Computed values

formula  space group  case  functional  remark  result
cleavage of the Si–Si bond in the Si cluster model Si(SiH₃)F₂-SiH₃ by HF in water  -  no further explicit waters, etchant at 1 mol/L, direct path with no adduct  ωB97M-V/SMD//B3LYP-D4  this method missed its lab check; the change with temperature is unreliable  Gibbs energy barrier at 80 °C (largest rise from the reactants or any minimum reached first) 170.3 kJ/mol; log10 of the Eyring rate per bond in s⁻¹ (80 °C, 1 mol/L of etchant) -12.3
gas-phase reaction Cd(OEt)2 → Cd(OH)(OEt) + C2H4  -  -  PBE0-D3(BJ)  not checked against measurements  activation enthalpy at 298 K (one step) 229.7 kJ/mol; activation entropy at 298 K and 1 bar (one step) 12 J/(mol K)
ZrO₂ in the monoclinic P21/c phase with cation-site fractions of 12.5% Al and 6.25% Ti and a compensating O-site vacancy fraction of 3.12%  -  no applied stress, one SQS realization with cell contents Zr₂₆Al₄Ti₂O₆₂  GGA-PBEsol  not checked against measurements  computed band gap (counting any defect levels) 2.93 eV
Al(N(CH₃)₂)(C₂H₅)(ad) dissociation to Al(N(CH₃)₂)(ad) + C₂H₅(ad) over Al₃Ta(110) with Al termination  -  -  harmonic transition-state theory on optB88-vdW//rev-vdW-DF2  the same calculation in rev-vdW-DF2 missed its lab check on barriers; the saddle has no imaginary mode on a rigid slab  log10 of the forward rate constant in s⁻¹ (200 °C) 3.0; log10 of the forward rate constant in s⁻¹ (300 °C) 4.9; log10 of the forward rate constant in s⁻¹ (400 °C) 6.2; log10 of the backward rate constant in s⁻¹ (300 °C, per site at unit coverages) 11.7
rhodium (Rh)  Fm3̄m  (111) cleavage with As replacing Rh atoms at the fracture plane, As coverage 4.0 atoms nm⁻² or 1 per 4 primitive 1×1 cells, no net cell charge, cleavage through a 2.19 Å interlayer gap  r²SCAN  -  rigid separation energy (at a rigid opening of 0.25 Å) 0.368 J/m²; rigid separation energy (at a rigid opening of 0.45 Å) 0.909 J/m²; rigid separation energy (at a rigid opening of 0.65 Å) 1.464 J/m²; rigid separation energy (at a rigid opening of 0.9 Å) 2.068 J/m²; rigid separation energy (at a rigid opening of 1.4 Å) 2.907 J/m²; rigid separation energy (at a rigid opening of 2.2 Å) 3.503 J/m²
unpassivated, adsorbate-free Ge(001) surface, 2×1  -  reaction Si (adatom) + Ge (top layer) → Si (top layer) + Ge (adatom) (an adatom's exchange into the top layer), 2.56 nm² supercell  transition-state theory on HSE06-D3(BJ)//r²SCAN+rVV10  not checked against measurements  log10 of the rate constant of crossing the barrier in s⁻¹ (300 °C) 7.6; log10 of the rate constant of crossing the barrier in s⁻¹ (400 °C) 8.4; log10 of the rate constant of crossing the barrier in s⁻¹ (500 °C) 9.0
clean tungsten (110) surface  -  reaction HfCl4 → HfCl4* (between the inhibitors) at a full inhibitor layer of (dimethylamino)trimethylsilane (bound by SiMe3(NMe2) → SiC5H14N* + ½ H2; 2.0 per nm²), surface cell area 1.48 nm²  rev-vdW-DF2//r²SCAN+rVV10  not checked against measurements; the inhibitors move aside, over an unknown barrier; the top may be a constrained point on the way into the layer  transition-state energy (relative to the separated reactants) 0.13 eV; activation barrier (from the adsorbed state) 0.46 eV
amorphous In-Ga-Zn oxide (In:Ga:Zn = 10:1:1)  -  In atom (bonded to 6 O; 2.91 Å from the defect) at interstitial H (charge +1; as a hydroxyl; nearest metals Zn at 2.2 Å, In at 2.6 Å, In at 2.7 Å, In at 2.8 Å and In at 2.9 Å)  r²SCAN  not checked against measurements; a learned potential made the glass; without the cell's charged background, about 0.2 eV higher per unit of positive charge; with the core hole its sign may differ  initial-state In 1s binding-energy shift (relative to its element's mean in the defect-free film) 0.09 eV; initial-state In 1s binding-energy shift (relative to the same atom without the defect) 0.35 eV
the reaction CH3C(CH2)C(CH3)CH2O* + O* → CH3C(CH2)C(CH3)CHO* + OH* on Ru(10-15)  -  -  RPBE//rev-vdW-DF2  -  activation barrier from the separately adsorbed reactants 2.13 eV
bare Ag(111) substrate  -  ordered monolayer of the phosphonic acid C12H27O3P (R-PO(OH)2 → RPO3H* + ½ H2, R = dodecyl)  r²SCAN+rVV10 on rev-vdW-DF2 geometries  this kind of calculation missed its lab check  packing density with the lowest energy per molecule (out of 3.47, 3.97 and 4.63) 3.97 molecules/nm²
pre-reaction complex of the gas-phase protolysis Al(CH₃)₂Cl + HN(CH₃)₂ → Al(N(CH₃)₂)(CH₃)₂ + HCl  -  singlet spin state  PBE0-D3(BJ)//ωB97X-D3(BJ)  not checked against measurements  enthalpy at 298 K relative to the separated reactants -134.0 kJ/mol
underdense amorphous InGaZnO₄ of density 4.75 g/cm³  -  Ga atom (bonded to 4 O at 1.80 to 1.92 Å), quenched sample no. 7, free of defects  HSE06 on r²SCAN geometries  such values missed their lab check; a learned potential made the glass  quadrupole coupling C_Q of ⁷¹Ga 17.9 MHz
aqueous [InCl5(H2O)]²⁻  -  octahedral, singlet  ωB97M-V/SMD//B3LYP-D4 with 12 explicit outer waters  -  total intrinsic atomic orbital charge on the outer waters -0.24 e
amorphous In-Ga oxide (In:Ga = 1:1)  -  O vacancy (charge +1; the missing O was bonded to 3 In and 1 Ga; nearest metals In at 2.1 Å, In at 2.2 Å, In at 2.5 Å, Ga at 3.2 Å and Ga at 3.2 Å)  LAK on r²SCAN geometries  not checked against measurements; a learned potential made the glass; this form is never the stable one in HSE06  standard deviation of the whole ESR pattern from In, Ga and H hyperfine splittings 227.2 mT; standard deviation of the whole ESR pattern from In, Ga and H hyperfine splittings (without the nucleus that adds most) 81.4 mT; participation ratio of the spin (as a share of a cell of about 180 atoms) 0.059
free pair of neutral titanium and tantalum atoms  -  lowest state found, E(AB) − E(A) − E(B)  scalar-relativistic r²SCAN  not checked against measurements  interaction energy (0.7 Å apart) 629.5 eV; interaction energy (0.8 Å apart) 362.4 eV; interaction energy (0.9 Å apart) 212.3 eV
third transition state in the aqueous cleavage of the Al-O bond of Al(OH)2(H2O)-OSi(OH)3 (a cluster model of a silicate of Al) by HF with H3O⁺  -  3 further explicit waters, etchant at 1 mol/L, its parts already together, a path on which the metal first binds the new group; at this point: Al-O breaks  ωB97M-V/SMD//B3LYP-D4  -  Al-O Wiberg bond order (bond to the leaving group) 0.12; intrinsic atomic orbital charge on the central Al 1.63 e; intrinsic atomic orbital charge on the leaving O -0.88 e
N_O in amorphous In-Ga-Zn-O (In:Ga:Zn = 3:1:1)  -  where the removed O had bonds to Ga (1.86 Å), Zn (2.06 Å) and In (2.34 and 2.48 Å)  HSE  a learned potential made the glass; not checked against measurements, and a related check on crystals missed; one site in one model  reaction energy of filling the O vacancy (negative if favourable) (from ½N2, charge 0 when empty and -1 when filled, Fermi level at the conduction band minimum) 0.67 eV; reaction energy of filling the O vacancy (negative if favourable) (from ½N2, charge +2 when empty and -1 when filled, Fermi level at the conduction band minimum) 2.47 eV
tungsten carbide (WC)  P6̄m2  random vacancies on the W sublattice, 5.9 defects per 100 lattice sites, i.e. 12% of the W sublattice  GGA-PBEsol  some light atoms bonded to each other  density 14.2 g/cm³; volume change from the perfect crystal with as many sites (uncertain by 0.5 points or more) -1.2 %
gas-phase reaction [GaCl2(OH)]2 → 2 GaCl2(OH)  -  -  ωB97M-V//PBE0-D3(BJ)  not checked against measurements  dissociation enthalpy at 298 K 199.9 kJ/mol; Gibbs energy of reaction at 298 K and 1 bar 139 kJ/mol; Gibbs energy of reaction at 500 K and 1 bar 96 kJ/mol; Gibbs energy of reaction at 700 K and 1 bar 53 kJ/mol
P2 adsorbed on Ru/Si-terminated CsCl-type RuSi(110)  -  -  rev-vdW-DF2  this method missed its lab check  formation energy (against PH3(g) and H2(g)) -1.71 eV
clean TiSi₂(001) with the C54 structure  -  reaction HfCl4 → HfCl3* + Cl* at a full inhibitor layer of bis(dimethylamino)dimethylsilane (bound by SiMe2(NMe2)2 → SiC4H12N* + C2H6N*; 1.3 per nm²), surface cell area 1.57 nm²  optB88-vdW//r²SCAN+rVV10  not checked against measurements; other bonds change too; the slab has a lower form  reaction energy (from the separated reactants to the adsorbed products) -3.04 eV
Si on Zr's site in a stack of orthorhombic Hf0.5Zr0.5O2 between TiN(111) electrodes  -  2.1 Å from the electrode's outer plane at interface 1, at a site bonded to 6 O, 6.3×10¹³ per cm²  LAK  one site in one model; the defect moves or rebonds away from this site; includes another atom's leaving its site  number of Bader electrons that the electrode gains from the defect -0.03; Bader charge of the Si atom -0.61 e
amorphous Si₃N₄ surface with 4.3 NH₂ nm⁻² and 4.3 NH nm⁻²  -  reaction N-[C4H8O]* + HfCp2Me2 → N-Hf(C5H5)2Me* + [C4H8O]Me* (HfCp2Me2 = bis(cyclopentadienyl)dimethylhafnium) at a full inhibitor layer of butanal (bound by butanal → C4H8O*; 0.9 per nm²), 1.16 nm² periodic slab, gas held at 10 Pa  transition-state theory on ωB97M-V//r²SCAN+rVV10  not checked against measurements; a structure isn't fully relaxed; from a constrained structure, not a true saddle; its edge-sharing tetrahedra may be unusually reactive; one patch of a glass that a learned potential made; the final products' energy is unknown; the slab has a lower form; with estimated vibrations  log10 of the net rate per site in s⁻¹, ignoring competing reactions (150 °C) -49.0; log10 of the net rate per site in s⁻¹, ignoring competing reactions (250 °C) -40.2; log10 of the net rate per site in s⁻¹, ignoring competing reactions (350 °C) -34.3
isolated Bi atom on a suspended pristine 1H-MoSe₂ monolayer  -  -  rev-vdW-DF2 on r²SCAN+rVV10 geometries  not checked against measurements; assumes that the spin changes freely  barrier to pass through the sheet from where it lands 5.33 eV